Computed values

At the r2SCAN level, the (0001) surface of MgGa2 (P63/mmc) (ending in Ga over Ga) shows an E_vac − EF of 4.18 eV.

According to r2SCAN, the (10-11) surface of Zr2Co3Sn2 (R3m) (ending in Sn over Co, Zr, Co, Sn and Co) has an E_vac − EF of 4.32 eV.

At the r2SCAN level, the (31-2) surface of Bi2MgS4 (C2/m) (ending in S over Bi) shows an average surface stress (fxx + fyy)/2 (positive in tension) of 0.3 N/m.

At the HSE06 level, a chemically disordered alloy of GexPb1−xSe (x = 0.625) (No. 62) shows a calculated electronic band gap of 1.44 eV.

At the r2SCAN with HSE06 band edges level, a vanadium-on-Cu antisite defect in Cu3VTe3S (No. 160) shows a number of unpaired electrons (q = +1) of 3.

According to r2SCAN with HSE06 band edges, a N-for-O substitution in BaTeO3 (barium tellurite) (No. 11) (at (0.85, 0.25, 0.89) on a 2e lattice site) (remark: further charges may be stable) has a free-to-bound emission linewidth at 300 K (electron capture in charge state 0) of 0.53 eV.

At the HSE06 level, BiOSe(103) surface (No. 139) (terminated by a half-occupied layer of Bi over OSe, from the bulk band edges) shows an electron affinity (EA) of 4.37 eV.

At the r2SCAN+rVV10 level, the (110) surface of Rb2SnCl6 (Fm-3m) (ending in 2 Cl over Rb2SnCl2, from the bulk band edges) shows an electron affinity (EA) of 4.75 eV.